{"compound": "Ga3 S3 Se1 Te2 Tl3", "space_group": "P31m", "method": "mTASK", "CBM effective mass [m₀]": 0.17}
{"compound": "Al4 As5 Ga1", "space_group": "Imm2", "method": "GGA-PBEsol", "remark": "doubtful", "CBM effective mass [m₀]": 0.32}
{"compound": "Cd4SSe2Te", "space_group": "Pmm2", "method": "TASK", "CBM effective mass [m₀]": 0.15}
{"compound": "In3Ga4P4As3", "space_group": "R3m", "method": "HSE", "CBM effective mass [m₀]": 0.08}
{"compound": "Ca1 F4 Hg1", "space_group": "P4/nmm", "system": "(2+2) SL", "method": "r²SCAN", "CBM effective mass [m₀]": 0.57}
{"compound": "La1 S2 Tl1", "space_group": "R3m", "method": "vdW-DF2", "CBM effective mass [m₀]": 2.74}
{"compound": "Cd1 Li1 Rb1 S2", "space_group": "P3m1", "method": "LDA", "CBM effective mass [m₀]": 0.20}
{"compound": "CsK2F3", "space_group": "P-3m1", "method": "LDA", "CBM effective mass [m₀]": 0.46}
{"compound": "RbAgSiF6", "space_group": "P312", "method": "MVS", "CBM effective mass [m₀]": 0.70}
{"compound": "Ca1 Ge1 Se4 Tl2", "space_group": "I-42m", "method": "r²SCAN", "CBM effective mass [m₀]": 0.61}
{"compound": "Cd4 Mg3 S5 Se2", "space_group": "R3m", "method": "PBEsol+D3", "CBM effective mass [m₀]": 0.17}
{"compound": "Cu4 S1 Se7 Si2 Zn2", "space_group": "Pm", "method": "r²SCAN", "CBM effective mass [m₀]": 0.15}
{"compound": "Cd5 S4 Se2 Zn1", "space_group": "P3m1", "method": "GGA-PBEsol", "CBM effective mass [m₀]": 0.10}
{"compound": "O1 Po1 Sr2", "space_group": "P4/nmm", "method": "mBEEF", "CBM effective mass [m₀]": 0.36}
{"compound": "Ba1 O4 Y2", "space_group": "Cmcm", "method": "SCAN+rVV10", "CBM effective mass [m₀]": 0.60}
{"compound": "Mg2HfTiO6", "space_group": "R3", "method": "r²SCAN", "remark": "doubtful", "CBM effective mass [m₀]": 4.15}